the reaction CH3CH2I* → CH2CH2I* + H* on Mo(110) precovered with 2.7 CH2CHCH2 per nm², 1.12 nm² cell by harmonic transition-state theory on RPBE//rev-vdW-DF2 (remark: the barrier may be too high, as the path starts above the reactants' lowest state; any barrier to entering the layer is left out; the saddle is mainly another motion than the bond's breaking; further bonds break past the saddle) → log10 of the probability of reaction per impinging gas molecule at 300 °C, provided the layer does not block it -7.2